DFT results

crystal; symmetry; theory; result
Ta₅TmB₁₂; Pmmm; r²SCAN; "r2SCAN logarithmically averaged phonon energy ħω_log 23.2 meV; λL (clean limit, r2SCAN) 41 nm; clean-limit coherence length (r2SCAN) 87 nm; relative width of the superconducting gap distribution on the Fermi surface (r2SCAN functional) 57 %; electron–phonon coupling constant times mean square phonon energy in r2SCAN 1295 meV²"
AlMoTi₄; Cmmm; r²SCAN; "r2SCAN logarithmically averaged phonon energy ħω_log 18.2 meV; λL (clean limit, r2SCAN) 76 nm; clean-limit coherence length (r2SCAN) 204 nm; relative width of the superconducting gap distribution on the Fermi surface (r2SCAN functional) 37 %; electron–phonon coupling constant times mean square phonon energy in r2SCAN 240 meV²"
RuBe4Al; F-43m; r²SCAN; "r2SCAN logarithmically averaged phonon energy ħω_log 39.5 meV; λL (clean limit, r2SCAN) 46 nm; clean-limit coherence length (r2SCAN) 875 nm; electron–phonon coupling constant times mean square phonon energy in r2SCAN 1026 meV²"
Zr3Ru2CuIn3; P-62m; r²SCAN; "r2SCAN logarithmically averaged phonon energy ħω_log 15.7 meV; λL (clean limit, r2SCAN) 77 nm; clean-limit coherence length (r2SCAN) 447 nm; electron–phonon coupling constant times mean square phonon energy in r2SCAN 142 meV²"
InMo₂Ti₂; I4/mmm; r²SCAN; "r2SCAN logarithmically averaged phonon energy ħω_log 18.1 meV; λL (clean limit, r2SCAN) 70 nm; clean-limit coherence length (r2SCAN) 661 nm; electron–phonon coupling constant times mean square phonon energy in r2SCAN 208 meV²"
ThNd; R3̄m; r²SCAN; "r2SCAN logarithmically averaged phonon energy ħω_log 7.5 meV; λL (clean limit, r2SCAN) 69 nm; clean-limit coherence length (r2SCAN) 46 nm; relative width of the superconducting gap distribution on the Fermi surface (r2SCAN functional) 31 %; electron–phonon coupling constant times mean square phonon energy in r2SCAN 72 meV²"
Nb₅C₄N; C2/m; r²SCAN; "r2SCAN logarithmically averaged phonon energy ħω_log 22.4 meV; London magnetic penetration depth of the defect-free crystal 49 nm; clean-limit coherence length (r2SCAN) 18 nm; relative width of the superconducting gap distribution on the Fermi surface (r2SCAN functional) 25 %; electron–phonon coupling constant times mean square phonon energy in r2SCAN 1381 meV²"
V₂B₂C; R3̄m; r²SCAN; "r2SCAN logarithmically averaged phonon energy ħω_log 30.0 meV; λL (clean limit, r2SCAN) 42 nm; clean-limit coherence length (r2SCAN) 16 nm; relative width of the superconducting gap distribution on the Fermi surface (r2SCAN functional) 55 %; electron–phonon coupling constant times mean square phonon energy in r2SCAN 1545 meV²; superconducting thermodynamic critical field Bc at T = 0 K 369 mT"